First-principles data

| formula | symmetry | case | method | remark | result |
|---|---|---|---|---|---|
| methylated amorphous SiO2 (a model of SiOCH), with 2.8 Si-CH3 and 1.4 OH per nm² | - | reaction O-H* + RuO4 → O-RuO3(OH)*, 1.45 nm² cell | r²SCAN+rVV10 | this method missed its lab check on barriers; a lower, reacted state exists; one patch of a glass that a learned potential made; the slab may have a lower form | ΔE‡ (from the adsorbed state) 1.34 eV |
| clean (110) facet of Mo | - | Mo(CO)6 adsorbed on a full inhibitor layer of bis(dimethylamino)dimethylsilane (bound by SiMe2(NMe2)2 → SiC6H17N2* + ½ H2; 2.0 per nm²), less one molecule per cell,, 1.54 nm² cell | r²SCAN+rVV10 | - | minimum interatomic distance between O of the adsorbed molecule and Mo of the substrate surface 2.24 Å; precursor Mo height above the top non-hydrogen atom of the undisturbed layer 0.6 Å; net charge of the adsorbed molecule by Bader charge analysis -0.35 e |
| amorphous phase of In-Ga-Zn-O with 3:1:1 cation stoichiometry | - | Zn atom (bonded to 5 O; to 4 O without the defect; 3.68 Å from the defect) at an O vacancy holding one H (charge -1; as H on metal; the missing O was bonded to 2 In and 1 Zn; nearest metals In at 1.6 Å, In at 2.1 Å, In at 2.2 Å, Zn at 2.6 Å and Zn at 3.1 Å) | r2SCAN | not checked against measurements; a learned potential made the glass; it may ionize in a larger cell; metals trap two of the electrons, and in HSE06 such forms are almost never as stable as charge +1; without the cell's charged background, about 0.2 eV higher per unit of positive charge; with the core hole its sign may differ | Zn 1s XPS binding energy shift (initial-state approximation) referenced to the mean of all Zn sites in the defect-free film -0.02 eV; defect-induced initial-state shift in the Zn 1s binding energy of the same atom 0.13 eV |
| unsupported 5-cation-layer (111) slab cleaved from ferroelectric o-HfO₂ (Pca21) | - | polar axis c, at +3% biaxial strain, with 1 × (OH⁻ added on the positive face and H⁺ added on the negative face) per 48 Å² cell | r²SCAN+rVV10 | not checked against measurements; sensitive to the arrangement of H; the k-mesh can miss a band edge | electron affinity from the bulk CBM at the positive polar surface 2.28 eV; EA (bulk band edge, negative polar face) 1.41 eV |
| the gas-phase ion-pair formation e⁻ + InF(NH2)2 → In(NH2)2⁺ + F⁻ + e⁻ | - | - | CCSD(T)//ωB97X-D3(BJ) | not checked against measurements | 0 K thermochemical threshold energy 8.29 eV |
| amorphous InGaZnO4 of low density (5.24 g/cm³) | - | In atom (with a share of the trapped electrons; neighbours O at 2.06, 2.09 and 2.25 Å; nearest metal In at 2.76 Å; 2.13 Å from the defect) at an O vacancy holding one H (charge -1; as H on metal; the missing O was bonded to 2 In and 2 Zn; nearest metals In at 1.5 Å, In at 2.1 Å, Zn at 2.5 Å, Zn at 2.6 Å and Ga at 3.9 Å) | LAK on r²SCAN geometries | such values missed their lab check, which had only other elements; a learned potential made the glass; metals trap two of the electrons, and in HSE06 such forms are almost never as stable as charge +1; the sign means little, as η is near 1 | quadrupole coupling constant C_Q of ¹¹⁵In -289 MHz; EFG tensor asymmetry 0.96 |
| rhombohedral LN | R3c | copper substitutional on lithium | r²SCAN with HSE06 band edges | a further charge may be stable; this method missed its lab check | minimum stable charge q_min 0.00 e |
| hydroxyl-terminated β-Ga₂O₃(010), 5.8 terminal OH and 5.8 bridging OH per nm² | - | reaction O-H* + GaEt3 → O-GaEt2* + C2H6 (first ligand exchange), 1.37 nm² cell | ωB97M-V//r²SCAN+rVV10 | r2SCAN+rVV10 missed its lab check on barriers; a lower path may exist | transition-state energy relative to the adsorbed state 0.88 eV; TS energy vs. separated reactants -0.45 eV; activation energy of the reverse reaction starting from the adsorbed products 1.67 eV; energetic span of the reaction path, desorption included (largest rise from any state to a later one) 0.88 eV |
| reaction (MeCp)* → cyclo[C(CH2)CHCHCHCH]* + H* on Al/Sc-terminated Al3Sc(111) | - | - | harmonic transition-state theory on RPBE//rev-vdW-DF2 | - | base-10 logarithm of the forward reaction rate constant in s⁻¹ at 200 °C -1.0; base-10 logarithm of the forward reaction rate constant in s⁻¹ at 300 °C 1.4; base-10 logarithm of the forward reaction rate constant in s⁻¹ at 400 °C 3.2; log₁₀(k_−1/s⁻¹), reverse step, per site with θ = 1 for each reacting adsorbate, T = 300 °C 3.6 |
| reactant complex of the gas-phase reaction Hf(CH3O)3Cp + Si(O)(OSiH3)2 → Hf(OSi(OCH3)(OSiH3)2)(CH3O)2Cp | - | singlet; second reactant: a molecular model of a silanone, which is an Si=O; surface modeled: silica | PBE0-D3(BJ)//ωB97X-D3(BJ) | not checked against measurements | 298 K enthalpy referenced to the isolated reactants -202.4 kJ/mol |
| Si(111), with one Cl on each top Si atom, then modified (Cl replaced by F: 7.8 per nm²) | - | recoil ejection of SiF from the surface, kick along the outward normal to the group SiF as a whole, which has 3 Si-Si bonds to the surface and whose Si lies 1.61 Å below the highest atom, 1.15 nm² cell at 0 K, one trajectory after a recoil of 7.584 eV | r²SCAN molecular dynamics | - | instantaneous restoring force experienced by the SiF moiety at time 118.43 fs 0.28 eV/Å |
| clean (0001) facet of Ru | - | reaction HfCl4 → HfCl3* + Cl* at a full inhibitor layer of butanoic acid (bound by nPrCOOH → C4H7O2* + ½ H2; 6.3 per nm²), 1.57 nm² cell, gas at 10 Pa | transition-state theory on optB88-vdW//r²SCAN+rVV10 | not checked against measurements; from a constrained structure, not a true saddle; the final products' energy is unknown; the inhibitors move aside, over an unknown barrier; with estimated vibrations | log10 of the net rate per site in s⁻¹ at 150 °C, for this reaction in the absence of competing ones -35.9; log10 of the net rate per site in s⁻¹ at 250 °C, for this reaction in the absence of competing ones -29.1; log10 of the net rate per site in s⁻¹ at 350 °C, for this reaction in the absence of competing ones -24.5 |
| SiH2I2 adsorbed on β-Si3N4(0001) with 6.0 OH and 6.0 NH per nm² | - | coverage 0.67 per nm², intact | rev-vdW-DF2//r²SCAN+rVV10 | not checked against measurements; the surface is metastable, as it has a lower form | E_slab+ads − E_slab − E_ads,free -0.41 eV |
| bare RuAl(110) | - | O atom (bonded to H and O) of intact adsorbed H2O2, coverage 1.00 per nm² | r²SCAN+rVV10 | at best metastable, as a reacted form is lower | length of the O–H bond 0.98 Å; length of the O–O bond 1.48 Å; height z (z = 0 at the top heavy atom of the adsorbate-free surface) 3.1 Å |
| Ga vacancy near the interface of amorphous SiO2 on amorphous InGaZnO4 (model 2) | - | 2.4 Å into the amorphous InGaZnO4 from interface 1 | HSE06 | one site in one model; shallow levels aren't counted; the defect moves or rebonds away from this site; includes a wider rearrangement of the stack | equilibrium trap charge state with EF at Ev of a-InGaZnO₄ 1 e; stable charge state at the CBM of amorphous InGaZnO₄ -3 e |
| 4H-carborundum | - | platinum substitutional on carbon, on the 2a site with 4 Si neighbours at a mean 1.89 Å | HSE06 | a charge may not be stable | ZPL energy for hole capture by the +1 charge state 2.04 eV; E_rel (h⁺ capture at q = +1) 0.47 eV; mean phonon energy Eph for capture of a hole by the +1 charge state 57 meV; classical barrier for nonradiative hole capture in charge state +1 1.28 eV; PL peak position for radiative hole capture by the +1 charge state 1.56 eV; photoluminescence linewidth at 300 K for recombination of a valence-band hole with the defect in charge state +1 0.43 eV |